Computed values

Within r2SCAN+rVV10, PtZrHfTe6 in #156 is found to have a calculated Eg of 0.00 eV.

Hg4Se3S in Amm2 (at 4 GPa) was studied in MACE-MPA-0 (machine-learned potential), where its volume equals 28.8 A^3/atom.

Within OFR2, Ta2VNb in #225 is found to have a formation enthalpy of 0.04 eV per atom.

Within DFT-LDA, Ba2CuO4 in I4/mmm is found to have a volume of 14.0 A^3/atom.

Na2RbKSe2 in #99 was studied in r2SCAN meta-GGA, where its formation enthalpy equals -1.31 eV per atom.

Within DFT (PBEsol), Sr6STeSe4 in #12 (remark: without LO-TO splitting) is found to have a highest-frequency Γ mode without LO–TO splitting of 209 cm⁻¹.

Pb5SSe4 in #160 was studied in SCAN (remark: doubtful: it includes the strain energy of another functional's geometry), where its formation enthalpy equals -0.42 eV per atom.

Within HSE06 hybrid DFT, Zn4MgAg in #174 (remark: doubtful: the cell and its end members may not have kept one structure) is found to have a ΔH_mix relative to AgZn5 (P-62m) and AgMg5 (P-62m) of -24.41 meV/atom.

Within DFT (PBEsol), Sc2ZrZnN in P4/mmm is found to have a bulk modulus K of 128 GPa.

Cd4S3Te in P-4m2 was studied in HSE06 hybrid DFT, where its conduction-band effective mass equals 0.14 m_e.

LaAuTe in P4/nmm was studied in r2SCAN meta-GGA, where its min. optical phonon freq. at Γ (imag. as negative) equals 30.28 cm⁻¹.

Within DFT (PBEsol), Sc2SeP in R-3m is found to have a DOS within ~0.2 eV of EF of 0.381 states/eV per atom, an average band velocity magnitude at EF of 5.749 10⁵ m/s, a G_Hill of 63.73 GPa, an isotropic Young's modulus in the Voigt–Reuss–Hill (VRH) scheme of 156.5 GPa, an elastic stiffness constant C11 of 178.0 GPa and an elastic stiffness constant C12 of 47.98 GPa.

Within AM05, Ta3ZrO6 in #148 is found to have a calculated Eg of 0.98 eV.

Within AM05, AgCdAsS4 in I-4 (remark: doubtful) is found to have a hole conductivity effective mass (directional harmonic mean) of 0.525 m_e.

VZrHf2N4 in #99 was studied in HISS (remark: not the ground state; doubtful), where its largest atomic spin magnetic moment equals 2.215 μ_B.

Within DFT (PBEsol), Rh2CdCu3 in Cmmm is found to have a min. optical phonon freq. at Γ (imag. as negative) of 112.7 cm⁻¹.